Simulation summary

Compound; Space group; System; Method; Remark; Result
gas-phase dissociative ionization e⁻ + NMe2 → MeN=CH2⁺ + H + 2 e⁻; -; parent molecule: dimethylaminyl radical; r2SCAN-D4//ωB97X-D3(BJ); not checked against measurements; minimum energy thermochemically required for the reaction at 0 K 10.38 eV
amorphous InGaZnO4 of low density (5.24 g/cm³); -; O atom (neighbours Ga at 1.80 Å (which has 4 O), Zn at 1.95 Å (4 O), Ga at 1.95 Å (5 O)), defect-free, quenched sample 2; HSE06 ΔSCF on r2SCAN geometries; "not checked against measurements; a learned potential made the glass"; O 1s binding energy relative to the average for oxygen in the defect-free film 0.20 eV
Si dangling bond (backed by two Si and one O) with added H near the interface of SiO2 on Si(001) (model 3); -; 0.8 Å into the Si from interface 2; HSE06 hybrid DFT; "one site in one model; shallow levels aren't counted; a lower structure may be missing"; single stable charge state over the full range of EF in the Si gap 0.00 e
GaMe3 adsorbed on fluorinated bixbyite In2O3(111), with 10.1 F per nm²; -; coverage 0.56 per nm², intact; r2SCAN+rVV10; "not checked against measurements; one of several forms of this termination; at best metastable, as a reacted form is lower in r2SCAN+rVV10; a bond of the surface opens"; electronic adsorption energy ΔE_ads, exothermic negative -1.16 eV
beta-moly disilicide; #180; point defect Agᵢ; r2SCAN with HSE06 band edges; "a charge may not be stable; a lower state may be missing; a further charge may be stable; this method missed its lab check"; "upper limit of the stable charge-state range 1 e; lowest stable charge state -1 e"
methylated amorphous SiO₂ with 2.8 Si-CH₃/nm² and 1.4 OH/nm² (model of SiOCH); -; butylphosphonic acid adsorbed, 1.45 nm² cell, gas at 10 Pa; transition-state theory on HSE06-D3(BJ)//r2SCAN+rVV10; "not checked against measurements; one patch of a glass that a learned potential made; the slab may have a lower form"; log10 of the equilibrium fractional coverage by the intact molecule at 250 °C, ignoring reactions -3.0
initially clean monoclinic ZrO₂(1̄11) with 1.5 O per nm² each replaced by 2 Br; -; 1.33 nm² cell; r2SCAN+rVV10; -; "Ev of the slab relative to E_vac -6.99 eV; CBM of the slab vs. vacuum -3.53 eV"
the gas-phase reaction ZnMe(StBu) → ZnMe(SH) + Me2C=CH2; -; -; CCSD(T)//PBE0-D3(BJ); not checked against measurements; reaction enthalpy at 298 K 67.4 kJ/mol
monolayer MoS2; -; etch step ClF3(g) → ClF2 (near the surface, with no covalent bond to it) + F (on 1 S), where the ClF2 is held as an anion (ClF3 breaking its Cl-F bond), 1.40 nm² cell; HSE06-D3(BJ)//r2SCAN+rVV10; not checked against measurements; "ΔE‡ relative to the adsorbed state 0.74 eV; saddle-point energy relative to the separated reactants 0.43 eV; reverse reaction barrier 0.79 eV; overall barrier height, max(Ej − Ei) for state j after state i 0.74 eV"
an O vacancy with added H near the interface of amorphous SiO2 on amorphous InGaZnO4 (model 2); -; 0.5 Å into the amorphous InGaZnO4 from interface 1; HISS; "one site in one model; includes a wider rearrangement of the stack; a lower structure may be missing; the passivant doesn't stay bonded at the defect; not checked against measurements"; "Eb(H) at EF = EV of a-InGaZnO₄ (vs. free H atom, Eb > 0 means bound) 5.73 eV; binding energy of H relative to a free H atom (positive if bound), Fermi level at midgap of amorphous InGaZnO₄ 3.95 eV"
8-formula-unit SrTiO₃ perovskite supercell with 1 C substituted for Ti; -; stress-free, space group P1, pseudocubic axes a ≤ b ≤ c; r2SCAN+rVV10; "not checked against measurements; omits the quantum motion that keeps real SrTiO3 non-polar; includes local shifts around the defects"; "average a-axis polar displacement of titanium atoms 0.068 Å; average polar displacement of Ti along b 0.065 Å; mean polar off-centring of titanium along the c axis 0.080 Å"
O(2×1)/Mo(110) with threefold-hollow adsorption at θ_O = 0.5; -; O atom (bonded to N, and to Mo of the surface) of intact adsorbed NO, coverage 0.89 per nm²; RPBE ΔSCF on r2SCAN+rVV10 geometries; a bond of the surface opens; O 1s BE (vs. EF, one-point calibration to experiment) 530.99 eV
h-BN-like AlN with 33.3% Gd substitution on the cation sublattice, layers constrained to be planar; -; clamped to the wurtzite phase's (0001) plane at +3% biaxial strain, one quasi-random Al32Gd16N48 cell; DFT-LDA; not checked against measurements; relative energy (wurtzite film = 0) 208.3 meV per formula unit
hydroxyl-covered α-Al₂O₃(0001) surface bearing 15.3 bridging OH groups nm⁻²; -; "reaction O-SiMe3* + ZnEt2 → O-ZnEt* + SiMe3Et (inhibitor's displacement; following O-H* + SiMe3(NMe2) → O-SiMe3* + HNMe2; the grafted Si is bonded to one O of the surface), 1.37 nm² cell"; r2SCAN+rVV10; "not checked against measurements; a lower path may exist"; "transition-state energy relative to the adsorbed state 3.50 eV; ΔETS with reactants at infinite separation as reference 2.68 eV; reverse activation barrier measured from the adsorbed final state 3.34 eV; energetic span of the reaction path, desorption included (largest rise from any state to a later one) 3.50 eV"
gas-phase reaction CoCp(cod) → Co(cod) + Cp; -; cod: 1,5-cyclooctadiene; r2SCAN-D4//PBE0-D3(BJ); not checked against measurements; enthalpy of bond dissociation at 298 K 395.7 kJ/mol
pristine Cu(111); -; "band of the antisymmetric C-H stretch of CH3 bonded to C (the higher in wavenumber of 2 such; one mode per cell) at the reacting site after the step EtSH → SEt* + H* (EtSH dissociates at a bond to H), 0.9 nm² cell"; r2SCAN+rVV10; "such values missed their lab check in r2SCAN+rVV10; the product may have lower forms"; "band position (harmonic approximation) 3099 1/cm; Morse-corrected vibrational frequency 2970 1/cm; harmonic wavenumber after deuteration (H → D) 2295 1/cm"
SiC (carborundum); #186; oxygen on the carbon sublattice at the C core of a basal 90° Shockley partial, 4H polytype, Burgers vector 1/3⟨1-100⟩, line along ⟨11-20⟩, glide plane (0001), core structure: glide set, with the double-period reconstruction, one defect per 12.3 Å of line; HSE06 on r2SCAN geometries; the same calculation in r2SCAN missed its lab check in Si; "binding energy to the dislocation (positive = attractive) for a mid-gap Fermi level, charge state 0 at the core and +2 in the bulk 2.78 eV; dislocation binding energy of the defect with charge 0, positive if attractive 4.09 eV"
amorphous Si3N4 with 4.3 NH2 and 4.3 NH per nm²; -; "reaction [C4H10O3Si]H* + HfCl4 → [C4H10O3Si]HfCl3* + HCl at a full inhibitor layer of butyltrihydroxysilane (bound by Si(nBu)(OH)3 + NH2* → SiC4H11O3* + NH3; 3.4 per nm²), 1.16 nm² cell"; rev-vdW-DF2//r2SCAN+rVV10; "not checked against measurements; its edge-sharing tetrahedra may be unusually reactive; one patch of a glass that a learned potential made; the slab has a lower form"; reaction energy from the separated reactants to the separated products -0.40 eV
gas-phase dissociation APTES⁺ → CH3CH2OSi(CH2CH2CH2)(OCH2CH3)2 + NH2⁺; -; parent molecule: (3-aminopropyl)triethoxysilane; ωB97M-V//ωB97X-D3(BJ); not checked against measurements; fragmentation energy at 0 K 6.90 eV
reaction H2* → 2 H* on Al-terminated γ-TiAl(110); -; -; optB88-vdW//rev-vdW-DF2; "the same calculation in rev-vdW-DF2 missed its lab check; a lower path, on which other bonds change too, may exist"; "forward activation barrier from the adsorbed reactant 0.94 eV; ETS relative to the gas-phase reactant 0.88 eV"
gas-phase dissociative electron attachment e⁻ + TiCl2(NMe2)2 → TiCl(NMe2)2⁻ + Cl; -; -; PBE0-D3(BJ)//ωB97X-D3(BJ); "not checked against measurements; a ground state's spin is unsure"; minimum energy thermochemically required for the reaction at 0 K 3.89 eV
pre-reaction complex for the gas-phase abstraction reaction YCl₃ + H → YCl₂ + HCl; -; doublet; PBE0-D3(BJ)//ωB97X-D3(BJ); not checked against measurements; H_rel (298 K, separated reactants as zero) -19.2 kJ/mol
Si substituting for Ni at the coincidence interface of NiAl(110) with Si-terminated 3C-SiC(111); -; one solute atom per 1.16 nm², matched at 10:14 surface cells, rotated by 10.9°, SiC strained by 1.4% and -0.6%; r2SCAN meta-GGA; "not checked against measurements; an idealized interface, with no sites tried inside the SiC; includes a transfer of charge that parted faces wouldn't have"; surface segregation energy from a substitutional site in bulk NiAl to the SiC fracture surface (negative if favorable) -1.69 eV
(2×1) Si(100) with one chlorine atom chemisorbed on each atom of the surface dimers; -; etch step (*Si)2(*SiCl)Si• + CF4(g) → (*Si)2(*SiCl)SiF + CF3(g) (the dangling bond taking F from CF4), 1.18 nm² cell; transition-state theory on HSE06-D3(BJ)//r2SCAN+rVV10 with a ωB97M-V cluster correction; "r2SCAN+rVV10 missed its lab check on barriers; semilocal DFT tends to lower or remove radicals' barriers"; "log base 10 of the number of barrier crossings per second per open site from the gas at 25 °C and 1 Torr -20.5; log base 10 of the number of barrier crossings per second per open site from the gas at 250 °C and 1 Torr -10.1; log base 10 of the number of barrier crossings per second per open site from the gas at 600 °C and 1 Torr -4.4; log₁₀[k(25 °C)/s⁻¹] for reaction from the adsorbed complex -12.1"